Calculated properties

compound & system & method & remark & Ga 2p chemical shift in binding energy, referenced to the average of all Ga sites in the defect-free film [eV] \\
\hline
amorphous indium gallium oxide with an atomic In:Ga ratio of 1:5 & Ga atom (with a share of the trapped electrons; neighbours O at 1.94, 1.95, 1.99 and 2.14 Å; nearest metal Ga at 2.44 Å; 1.71 Å from the defect) at an O vacancy with one H 3.0 Å away (charge -1; as H on metal; the missing O was bonded to 3 Ga; the metals nearest to the vacant site are Ga at 1.4 Å, Ga at 1.7 Å, Ga at 2.2 Å, Ga at 3.5 Å and Ga at 3.5 Å) & LAK ΔSCF on r2SCAN geometries & not checked against measurements; a learned potential made the glass; metals trap two of the electrons, and in HSE06 such forms are almost never as stable as charge +1; includes a lasting rearrangement of the glass; without the cell's charged background, about 0.2 eV higher per unit of positive charge & -0.53 \\